{"compound": "clausthalite (PbSe)", "system": "point defect Sr_Pb", "method": "DD-RSH-CAM", "distance between Sr and its nearest neighbor Se in the 0 charge state [Å]": 3.07, "displacement of Sr from the lattice site in charge state 0 [Å]": 0.00}
{"compound": "ordered Mg₀.₁₂₅Zn₀.₈₇₅Se", "space_group": "No. 216", "system": "point defect Sr_Mg, alloy with an ordered atomic arrangement", "method": "r2SCAN", "distance between Sr and its nearest neighbor Se in the 0 charge state [Å]": 2.85, "displacement of Sr from the lattice site in charge state 0 [Å]": 0.04}